First-principles data

A Hg<sub>Ge</sub> center in Ge (in its lowest form at each charge) was studied in HSE06 hybrid DFT (remark: the spin is unsure; a charge isn't stable at this strain), where its formation energy relative to the unstrained crystal at +2% biaxial strain in the (001) plane, most stable orientation, defect charge 0 equals -201 meV.